When K2HfCl6 in P2_1/c, no. 14 is calculated with DFT-r2SCAN, the heat of formation is -2.3 eV atom⁻¹. Experiment gives K2HfCl6 (Fm-3m) a formation enthalpy of -1957 kJ/mol, or -2.254 eV/atom (298 K).
We ran r²SCAN+rVV10 on NH4FeF4 in I-4c2, no. 120 and found that its heat of formation is -1.7 eV atom⁻¹.